| Crystal | Case | Theory | Remark | Hirshfeld moment on Al [μ_B] | net spin moment [μ_B] |
|---|---|---|---|---|---|
| one Al atom on free-standing monolayer 1T-SnS2 with one S vacancy in the upper face | at the transition state for passing through | r2SCAN+rVV10 | the spin state depends on the k-mesh; the highest hop lies on one face, not in the crossing | 0.08 | 1 |